First-principles data

Compound & Space group & Case & Functional & Remark & Surface energy [J/m2] \\
\hline
MnNi6Ge & P4/mmm & (100) surface & DFT-r2SCAN & - & 2.09 \\
La3IrSn & Pnma & (011) surface & DFT-r2SCAN & - & 0.83 \\
C3 Ge1 Zr4 & P6$_{3}$/mmc, hexagonal & (20$\bar{2}$3) facet & DFT-r2SCAN & - & 2.30 \\
Cd1 Mg2 Se3 & Cc, monoclinic & (33$\bar{1}$) facet & DFT-r2SCAN & - & 0.48 \\
Ga1 O6 Sr2 Ta1 & I4/m, tetragonal & (100) facet & DFT-r2SCAN & - & 1.43 \\
Ca2 Co12 P7 & P$\bar{6}$, hexagonal & (12$\bar{3}$1) facet & DFT-r2SCAN & - & 1.64 \\
Ac2 Ga2 Te1 & R$\bar{3}$m, rhombohedral & (10$\bar{1}$1) facet & r2SCAN+D4 & - & 1.17 \\
Sm-type Li & - & (01$\bar{1}$8) facet & DFT-r2SCAN & - & 0.50 \\
Al6 Sr5 & C2/m, monoclinic & (100) facet & DFT-r2SCAN & perhaps lowered by a distortion & 0.37 \\
Tm3NiRhIn4 & P-6 & (11-21) surface, no spin & r2SCAN+rVV10 & - & 1.44 \\
B4 Na3 O12 Y3 & P6$_{3}$mc, hexagonal & (10$\bar{1}$0) facet & r2SCAN+rVV10 & - & 0.85 \\
Ho2 Ru1 Zn3 & R$\bar{3}$m, rhombohedral & (10$\bar{1}$7) facet & DFT-r2SCAN & - & 1.50 \\
Cu1 Pr1 Se3 Sr1 & Pnma, orthorhombic & (100) facet & r2SCAN+rVV10 & - & 0.75 \\
In2 Mg3 S6 & C2/m, monoclinic & (010) facet & DFT-r2SCAN & - & 0.50 \\
B12 Li1 Y1 & Fm$\bar{3}$m, cubic & (221) facet & DFT-r2SCAN & - & 2.18 \\
NaSc2S3 & P-3m1 & (0001) surface & DFT-r2SCAN & - & 0.69 \\
La2 O2 Te1 & I4/mmm, tetragonal & (102) facet & r2SCAN+rVV10 & - & 0.94 \\
Al16 Pd3 Y4 & P4/mmm, tetragonal & (101) facet & DFT-PBEsol & - & 1.45 \\
Na2 Se2 & P6$_{3}$/mmc, hexagonal & (0001) facet & DFT-r2SCAN & - & 0.37 \\
SbAs3Te6 & P21/m & (20-5) surface & r2SCAN+D4 & - & 0.18 \\
Hf1 Te4 & P4/mcc, tetragonal & (110) facet & DFT-r2SCAN & - & 0.13 \\
orthorhombic BaVS$_{3}$ & Cmc2$_{1}$, orthorhombic & (021) facet & DFT-r2SCAN & - & 0.64 \\
Bi3SbSe6 & P21/m & (301) surface & r2SCAN+rVV10 & - & 0.33 \\
In4 Sb2 Se1 Sn1 & I$\bar{4}$2m, tetragonal & (110) facet & r2SCAN+rVV10 & - & 0.53 \\